Calculated properties

We ran r2SCAN+rVV10 with HSE06 band edges on the point defect N(Se) in WSeS in P-3m1, no. 164 and found that its (0/-1) defect level above the top of the valence band is 0.21 eV and its (0/-1) defect level below the bottom of the conduction band is 1.18 eV. We ran hybrid DFT (HSE06) on C on Al's site next to Hf on Al's site in alpha-Al2O3 in R-3c and found that its complex binding energy (energy released on pairing) for Fermi energy at the valence band edge is -0.14 eV and its complex binding energy (energy released on pairing) for Fermi energy at mid-gap is 0.72 eV. When the (01-12) surface of MoAl5 in R-3c (ending in Al over Al and Al and, on the other side, ending in Al over Al and Mo) is calculated with DFT (r2SCAN), the surface energy averaged over both terminations is 1.41 J m⁻² and the half the trace of the mean surface stress tensor (tensile positive) is 1.1 N/m. When Mg on Al's site in MgAl2TiO6 in R3 (site 3a at 0 0 0.71, in the growth that favours it most) is calculated with r2SCAN with HSE06 band edges (remark: further charges may be stable), the ΔHf (EF = E_VBM + Eg/2) is 0.37 eV. We ran r2SCAN with HSE06 band edges on the point defect Va(Ag) in AgPO3 in P2_1/c, no. 14 (remark: further charges may be stable) and found that its number of unpaired electrons (q = 0) is 1 and its number of unpaired electrons (q = -1) is 0.00. We ran DFT (r2SCAN) on the (30-1) surface of Mg2Si2As3P in C2 (ending in As over Mg2Si2AsP) and found that its γ_surf is 0.79 J m⁻². When Ge at infinite dilution in MnP-type PtSi is calculated with DFT (r2SCAN) (remark: it replaces Si; with a chemical potential of -0.44 eV for the replaced atom), the E_sol relative to the pure solute element is 0.03 eV. We ran r2SCAN+rVV10 on a randomly mixed alloy of Pb0.625V0.375O in P4/nmm, no. 129 (remark: The cell didn't keep the structure that is given, since its atoms moved up to 1.7 Å from their sites, so its values are those of a distorted form) and found that its formation energy is -1.46 eV atom⁻¹.